Calculated properties

GAM gives orthorhombic CdHg₃STe₃ (Amm2, No. 38) ((001) plane strained biaxially by -0.8%) (remark: without LO-TO splitting) a top zone-centre optical mode of 179 cm-1.
HSE06 predicts that B2 NiAl (Pm3̄m, No. 221) ([001], [110] shear strain component = +2.25%) (remark: without LO-TO splitting) has a top zone-centre optical mode of 307 cm-1.